Task: estimate the RPBE//rev-vdW-DF2 result for the reaction AlH2(Me-amd)* → AlH(Me-amd)* + H* on Al/Sc-terminated Al3Sc(111) (Me-amd: N,N'-dimethylacetamidinate) (remark: this method puts whole depositions too far uphill).
Answer: ΔEr (each adsorbed species calculated separately) -1.62 eV

Q: What does r2SCAN+rVV10 give for the reaction NH2* + H* → NH3(g) (recombinative desorption) at two neighbouring top atoms (Ga-NH2 and Ga-H) on (0001)-oriented GaN with +3.0% in-plane lattice strain and an otherwise H-covered surface (H on three top atoms in four, 1.11 nm² cell) (remark: not checked against measurements)?
A: The energy of reaction to the separated products is 2.59 eV, the energy change of reaction up to the adsorbed products is 0.74 eV and the energy of desorption of the gaseous product is 1.85 eV.